Simulation summary

According to hybrid DFT (HSE06), the vacancy-Bi pair (VGe–BiGe) in germanium (S = 1/2 center of roughly Cs symmetry in charge state 0, lattice constants from experiment) (remark: probably depends on the cell's size; sensitive to the k-mesh) has a net spin magnetization summed over all Bi sites of 0.00 electrons and a net spin magnetization summed over all Ge sites of 1.00 electrons.